| Compound | Space group | Method | Atomic volume [Å³/atom] |
|---|---|---|---|
| rhombohedral SnNiO₃ | #148 | r²SCAN | 11 |